Computed values

Crystal  Case  Functional  Remark  Result
a-Si₃N₄ with an areal density of 4.3 per nm² for NH₂ and 4.3 per nm² for NH  reaction [C2H3O2]* + Ru(cymene)(chd) → [C2H3O2]Ru(cymene)* + chd (Ru(cymene)(chd) = (1,3-cyclohexadiene)(p-cymene)ruthenium) at a full inhibitor layer of acetic acid (bound by AcOH + NH2* → C2H3O2* + NH3; 4.3 per nm²), less one molecule per cell,, in-plane cell area 1.16 nm²  r²SCAN+rVV10  not checked against measurements; from a constrained structure, not a true saddle; its edge-sharing tetrahedra may be unusually reactive; one patch of a glass that a learned potential made; the slab has a lower form; the true top may be higher  transition-state energy (relative to the separated reactants) 2.26 eV; activation barrier (from the adsorbed state) 3.33 eV
bare Ru(0001) slab  reaction RuO4 → RuO4* (between the inhibitors) at a full inhibitor layer of ethanethiol (bound by EtSH → C2H5S* + ½ H2; 6.3 per nm²), in-plane cell area 1.57 nm²  rev-vdW-DF2//r²SCAN+rVV10  not checked against measurements; the inhibitors move aside, over an unknown barrier; the top may be a constrained point on the way into the layer  transition-state energy (relative to the separated reactants) 0.03 eV
amorphous HfSiO4  reaction Si-O + H2 → Si-H + H-O of one molecule with one Si-O bond, at one 1.62 Å bond picked for a low transition state, with the attacked Si bonded to 4 O, and the leaving O to 1 Si and 2 Hf at angles of 98° and 155° to the bond  r²SCAN+rVV10  barely checked against measurements; a learned potential made the glass; other bonds change too; probably about 0.2 eV too low, to judge by coupled cluster on molecules; the search is unsure in glasses with a metal; the attacked bond doesn't fully break  transition-state energy (relative to the free gas and the empty glass) 1.46 eV; activation barrier (from the molecule's lowest state beside the bond) 1.27 eV
amorphous SiO2 with 4.1 OH per nm²  reaction O-H* + AlCl3 → O-AlCl2* + HCl at a full inhibitor layer of (dimethylamino)trimethylsilane (bound by SiMe3(NMe2) + H* → SiC3H9* + C2H7N; 2.8 per nm²), less one molecule per cell,, 1.45 nm² cell  optB88-vdW//r²SCAN+rVV10  not checked against measurements; one patch of a glass that a learned potential made; the slab has a lower form  transition-state energy (relative to the separated reactants) -0.83 eV; activation barrier (from the adsorbed state) 0.65 eV; shift of the transition-state energy by the inhibitor (inhibited less uninhibited surface, each at its best site) 0.25 eV; reaction energy (from the separated reactants to the adsorbed products) -1.39 eV; reaction energy (from the separated reactants to the separated products) -0.95 eV
a-Ta₂O₅ (4.7 OH/nm²)  reaction O-H* + MoOF4 → O-MoOF3* + HF, in-plane cell area 1.27 nm²  optB88-vdW//r²SCAN+rVV10  r2SCAN+rVV10 missed its lab check on barriers; a lower path may exist; a proton moves first, over the path's highest saddle; one patch of a glass that a learned potential made; the slab has a lower form  transition-state energy (relative to the separated reactants, after a proton's move) -1.19 eV; transition-state energy of a proton's move on adsorption (relative to the separated reactants) -1.16 eV
bare W(110)  reaction [C2H5O]* + Hf(NEtMe)4 → NEtMe* + [C2H5O]Hf(NEtMe)3 (Hf(NEtMe)4 = tetrakis(ethylmethylamido)hafnium) at a full inhibitor layer of ethanol (bound by EtOH → C2H5O* + ½ H2; 6.7 per nm²), 1.48 nm² cell  r²SCAN+rVV10  not checked against measurements; a structure isn't fully relaxed; an inhibitor lifts off the surface, over an unknown barrier; from a constrained structure, not a true saddle  transition-state energy (relative to the separated reactants) 4.05 eV; activation barrier (from the adsorbed state) 4.86 eV
bare Cu(111) slab  reaction [C2H5O]* + Hf(MeCp)2Me(OMe) → Me* + [C2H5O]Hf(MeCp)2(OMe) (Hf(MeCp)2Me(OMe) = methoxo(methyl)bis(methylcyclopentadienyl)hafnium) at a full inhibitor layer of ethanol (bound by EtOH → C2H5O* + ½ H2; 4.7 per nm²), in-plane cell area 1.48 nm²  r²SCAN+rVV10  not checked against measurements; an unconfirmed saddle  transition-state energy (relative to the separated reactants) 0.64 eV; activation barrier (from the adsorbed state) 1.28 eV
a-HfO₂ (6.7 OH/nm²)  reaction [C2F3O2]* + HfCl4 → Cl* + [C2F3O2]HfCl3* at a full inhibitor layer of CF3COOH (bound by CF3COOH + OH* → C2O2F3* + H2O; 4.2 per nm²), in-plane cell area 1.19 nm²  rev-vdW-DF2//r²SCAN+rVV10  not checked against measurements; from a constrained structure, not a true saddle; one patch of a glass that a learned potential made; the constraint may raise the top  transition-state energy (relative to the separated reactants) 0.19 eV
bare Mo(110) slab  reaction InCp → In* + C5H5* (InCp = (cyclopentadienyl)indium), in-plane cell area 1.12 nm²  optB88-vdW//r²SCAN+rVV10  r2SCAN+rVV10 missed its lab check on barriers; a higher saddle may lie on the way  transition-state energy (relative to the separated reactants) -2.23 eV
a-Al₂O₃ (7.2 OH/nm²)  reaction O-H* + Ru(EtCp)2 → O-Ru(EtCp)* + EtCpH (Ru(EtCp)2 = bis(ethylcyclopentadienyl)ruthenium) at a full inhibitor layer of acetic acid (bound by AcOH + OH* → C2H3O2* + H2O; 5.4 per nm²), in-plane cell area 1.11 nm²  HSE06-D3(BJ)//r²SCAN+rVV10  not checked against measurements; from a constrained structure, not a true saddle; one patch of a glass that a learned potential made; the reference layer relaxed to a lower form; the slab has a lower form  transition-state energy (relative to the separated reactants) 5.85 eV; shift of the transition-state energy by the inhibitor (inhibited less uninhibited surface, each at its best site) 4.90 eV
hydroxylated monoclinic ZrO2(-111), with 4.5 bridging OH per nm²  reaction O-H* + HfCl4 → O-HfCl3* + HCl at a full inhibitor layer of aniline (bound by aniline + OH* → C6H6N* + H2O; 2.3 per nm²), 1.33 nm² cell  HSE06-D3(BJ)//r²SCAN+rVV10  not checked against measurements; an unconfirmed saddle  transition-state energy (relative to the separated reactants) -2.01 eV; shift of the transition-state energy by the inhibitor (inhibited less uninhibited surface, each at its best site) 0.79 eV
clean (100)-oriented TiN surface  reaction [C2H6N]* + Mo(C6H6)2 → [C2H6N]Mo(C6H6)* + C6H6 at a full inhibitor layer of bis(dimethylamino)dimethylsilane (bound by SiMe2(NMe2)2 → SiC4H12N* + C2H6N*; 1.1 per nm²), less one molecule per cell,, in-plane cell area 1.78 nm²  rev-vdW-DF2//r²SCAN+rVV10  not checked against measurements; a structure isn't fully relaxed; from a constrained structure, not a true saddle; its electronic state is in doubt  transition-state energy (relative to the separated reactants) 1.56 eV
amorphous MoO₃ with 4.1 × 10¹⁴ OH/cm² (model of Mo native oxide)  reaction O-H* + HfCl4 → O-HfCl3* + HCl at a full inhibitor layer of aniline (bound by aniline + OH* → C6H6N* + H2O; 2.7 per nm²), in-plane cell area 1.46 nm²  r²SCAN+rVV10  not checked against measurements; from a constrained structure, not a true saddle; one patch of a glass that a learned potential made  transition-state energy (relative to the separated reactants) -0.75 eV; activation barrier (from the adsorbed state) 0.45 eV; shift of the transition-state energy by the inhibitor (inhibited less uninhibited surface, each at its best site) -0.07 eV
borosilicate glass with four B to 15 Si (modelled as Si30B8O72)  reaction B-O + H2O → B-OH + H-O of one molecule with one B-O bond, at one 1.37 Å bond picked for a low product, with the attacked B bonded to 3 O, and the leaving O to 2 B at an angle of 130° to the bond  rev-vdW-DF2 on r²SCAN+rVV10 geometries  barely checked against measurements; the glass is a bond-switching model; probably about 0.2 eV too low, to judge by coupled cluster on molecules  transition-state energy (relative to the free gas and the empty glass) 0.44 eV; activation barrier (from the molecule's lowest state beside the bond) 0.88 eV
amorphous Si4O5N2  reaction Si-O + HF → Si-F + H-O of one molecule with one Si-O bond, at one 1.62 Å bond picked as typical, with the attacked Si bonded to 4 O, and the leaving O to 2 Si at an angle of 131° to the bond  r²SCAN+rVV10  barely checked against measurements; a learned potential made the glass; probably about 0.2 eV too low, to judge by coupled cluster on molecules  transition-state energy (relative to the free gas and the empty glass) 0.98 eV; activation barrier (from the molecule's lowest state beside the bond) 1.47 eV
a-Sc₂O₃  reaction Sc-O + H2O → Sc-OH + H-O of one molecule with one Sc-O bond, typical-bond average, N = 2  r²SCAN on r²SCAN+rVV10 geometries  barely checked against measurements; a learned potential made the glass; probably about 0.2 eV too low, to judge by coupled cluster on molecules; the search is unsure in glasses with a metal; many such bonds gave no path; the molecule may have easier ways to react; at some sites the attacked bond doesn't fully break; at some sites a higher saddle may lie on the way  transition-state energy (relative to the free gas and the empty glass) 1.86 eV
a-Hf₂Si₂O₅N₂  reaction Si-N + HF → Si-F + H-N of one molecule with one Si-N bond, one representative 1.7 Å bond, attacked Si coordinated by 2 O and 2 N, leaving N by 3 Si at 122° and 123° to that bond  r²SCAN on r²SCAN+rVV10 geometries  barely checked against measurements; a learned potential made the glass; probably about 0.2 eV too low, to judge by coupled cluster on molecules; the search is unsure in glasses with a metal; the attacked bond doesn't fully break; a higher saddle may lie on the way  transition-state energy (relative to the free gas and the empty glass) 1.07 eV
amorphous WO3 with 4.1 OH per nm² (a model of tungsten's native oxide)  reaction O-[C3H9Si]* + MoO2Cl2 → O-MoOCl2(O[C3H9Si])* at a full inhibitor layer of (dimethylamino)trimethylsilane (bound by SiMe3(NMe2) + H* → SiC3H9* + C2H7N; 2.7 per nm²), 1.46 nm² cell  r²SCAN+rVV10  not checked against measurements; one patch of a glass that a learned potential made  transition-state energy (relative to the separated reactants) 1.44 eV; activation barrier (from the adsorbed state) 1.87 eV; reaction energy (from the separated reactants to the adsorbed products) -0.13 eV
Si₀.₅Ge₀.₅(100)-p(2×2) (bare surface, buckled dimers)  reaction SiH2Cl2 → SiH2Cl* + Cl*, in-plane cell area 1.22 nm²  rev-vdW-DF2//r²SCAN+rVV10  r2SCAN+rVV10 missed its lab check on barriers; a lower path may exist; one random arrangement of the alloy  transition-state energy (relative to the separated reactants) -0.22 eV
a-SiCN:H with 21 at.% H (modeled as Si₄₆N₃₂C₂₆H₂₈)  reaction Si-N + H2O → Si-OH + H-N of one molecule with one Si-N bond, N bound to 3 Si is displaced from Si with 3 N and 1 C ligands, at a single representative 1.81 Å bond forming Si–N–Si angles of 113° and 121°  r²SCAN+rVV10  barely checked against measurements; the glass is a bond-switching model; other bonds change too; this glass's gap and easiest reactions may be those of defects; probably about 0.2 eV too low, to judge by coupled cluster on molecules; the highest of 2 saddles  transition-state energy (relative to the free gas and the empty glass) 1.54 eV; activation barrier (from the molecule's lowest state beside the bond) 1.92 eV
a-SiCN:H with 39 at.% H (modeled as Si₃₆N₂₂C₂₈H₅₄)  reaction Si-N + NH3 → Si-NH2 + H-N of one molecule with one Si-N bond, for one 1.77 Å bond between the attacked Si (bound to 3 N, 1 C) and the leaving N (bound to 3 Si, at 118° and 122° to the bond), selected for a low-energy transition state  r²SCAN on r²SCAN+rVV10 geometries  barely checked against measurements; the glass is a bond-switching model; probably about 0.2 eV too low, to judge by coupled cluster on molecules  transition-state energy (relative to the free gas and the empty glass) 1.05 eV; activation barrier (from the molecule's lowest state beside the bond) 1.26 eV
a-HfAl₂O₅  reaction Al-O + H2O → Al-OH + H-O of one molecule with one Al-O bond, at a representative 1.77 Å Al–O bond, with the attacked Al coordinated by 4 O, and the leaving O by 2 Al and 1 Hf at 113° and 142° to that bond  r²SCAN on r²SCAN+rVV10 geometries  barely checked against measurements; a learned potential made the glass; other bonds change too; probably about 0.2 eV too low, to judge by coupled cluster on molecules; the search is unsure in glasses with a metal; the attacked bond doesn't fully break; a higher saddle may lie on the way  transition-state energy (relative to the free gas and the empty glass) 1.48 eV
bare Pt(111)  reaction Ru(dmbd)(CO)3 → C9H9O3Ru* + H* (by C-H scission; Ru(dmbd)(CO)3 = tricarbonyl(2,3-dimethylbutadiene)ruthenium), 1.07 nm² cell  rev-vdW-DF2//r²SCAN+rVV10  r2SCAN+rVV10 missed its lab check on barriers; its electronic state is in doubt  transition-state energy (relative to the separated reactants) -1.88 eV
a-TiO₂ (4.1 OH/nm²)  reaction Ru(tmm)(CO)3 → Ru(tmm)(CO)2* + CO (Ru(tmm)(CO)3 = tricarbonyl(trimethylenemethane)ruthenium) at a full inhibitor layer of aniline (bound by aniline + OH* → C6H6N* + H2O; 2.7 per nm²), in-plane cell area 1.46 nm²  HSE06-D3(BJ)//r²SCAN+rVV10  not checked against measurements; from a constrained structure, not a true saddle; one patch of a glass that a learned potential made  transition-state energy (relative to the separated reactants) 0.95 eV; activation barrier (from the adsorbed state) 1.92 eV; shift of the transition-state energy by the inhibitor (inhibited less uninhibited surface, each at its best site) 0.15 eV
PSG with a 1:8 P:Si atomic ratio (modeled as Si₃₂P₄O₇₄)  reaction P-O + HCl → P-Cl + H-O of one molecule with one P-O bond, attack on P in one PO4 unit, breaking a representative 1.57 Å bond to the O that bridges 1 P and 1 Si at 122°  r²SCAN on r²SCAN+rVV10 geometries  barely checked against measurements; the glass is a bond-switching model; probably about 0.2 eV too low, to judge by coupled cluster on molecules  transition-state energy (relative to the free gas and the empty glass) 2.44 eV; activation barrier (from the molecule's lowest state beside the bond) 2.64 eV